Computed values

| crystal | symmetry | system | functional | E_vac − EF [eV] |
|---|---|---|---|---|
| BaAu3Ga4 | P4/mmm, no. 123 | (211) facet | DFT (r2SCAN) | 3.4 |
| Li3Ta5V3Fe3Co5Si8 | R3m, no. 160 | (11-20) facet, spin-paired calculation | DFT (r2SCAN) | 4.0 |
| Os5Si4 | R-3m, no. 166 | (10-17) facet | DFT (r2SCAN) | 4.9 |
| AcCuAs2 | I4/mmm | (114) surface | r2SCAN+rVV10 | 3.7 |
| Zr5Pt2In4 | Pbam, no. 55 | (100) facet | DFT (r2SCAN) | 4.0 |
| Mo3Sb | Pm-3n, no. 223 | (310) facet | DFT (r2SCAN) | 4.3 |
| La2BC | C2/m, no. 12 | (401) facet | DFT (r2SCAN) | 2.7 |
| CsBaSr2Ge4 | Pmmn, no. 59 | (001) facet | DFT (r2SCAN) | 1.1 |
| eta carbide (Fe2C) | - | (011) facet | DFT (r2SCAN) | 4.3 |
| VCoB3 | Cmcm, no. 63 | (010) facet, spin-paired calculation | DFT (r2SCAN) | 5.1 |
| Mg5Ag4Ga2 | Pbam, no. 55 | (401) facet | DFT (r2SCAN) | 4.0 |
| TaWSi4 | P6_422, no. 181 | (11-22) facet | DFT (r2SCAN) | 4.4 |
| Hf3GaC2 | P6_3/mmc, no. 194 | (10-10) facet | DFT (r2SCAN) | 3.6 |
| Sr2Pd6Si | R-3m, no. 166 | (20-25) facet | DFT (r2SCAN) | 3.7 |
| AgCo2O4 | P2/m, no. 10 | (11-3) facet | DFT (r2SCAN) | 6.1 |
| ScZrCu2As3 | P2_1/m, no. 11 | (11-3) facet | DFT (r2SCAN) | 4.4 |
| ScZrCo2Si2 | P2_1/m, no. 11 | (101) facet | DFT (r2SCAN) | 3.4 |
| BaTh2S4 | Cmcm, no. 63 | (130) facet | DFT (r2SCAN) | 2.3 |
| Pt2CuB | P6_3/mmc, no. 194 | (10-11) facet | DFT (r2SCAN) | 5.2 |
| Re3Co | P63/mmc | (10-10) surface | DFT (r2SCAN) | 4.8 |
| CsPd2Rh2O8 | P2_1/m, no. 11 | (010) facet | DFT (r2SCAN) | 3.4 |
| Heusler Pd2TiSn | Fm-3m | (110) surface | DFT (r2SCAN) | 4.4 |
| Sr3Pt2 | R-3, no. 148 | (0001) facet | r2SCAN+rVV10 | 2.6 |
| Pd2GaGe | P2_1/m, no. 11 | (011) facet | DFT (r2SCAN) | 4.4 |
| Sm4Re3Al5 | P2_1, no. 4 | (001) facet | DFT (r2SCAN) | 3.6 |
| ThB2 | P6/mmm | (11-22) surface | DFT (r2SCAN) | 2.7 |
| YAl2C2 | P63/mmc | (0001) surface | DFT (r2SCAN) | 2.8 |
| Fe7Co2 | P-3m1, no. 164 | (12-33) facet | DFT (r2SCAN) | 4.2 |
| Zr2GaSi3 | Pmma | (110) surface | DFT (r2SCAN) | 4.0 |
| La5Bi3 | P6_3/mcm, no. 193 | (0001) facet | r2SCAN+rVV10 | 2.5 |
| TiNbAl2 | I4/mmm, no. 139 | (112) facet | DFT (r2SCAN) | 4.5 |
| La3Ni2Cu9 | Immm, no. 71 | (012) facet, spin-paired calculation | DFT (r2SCAN) | 3.4 |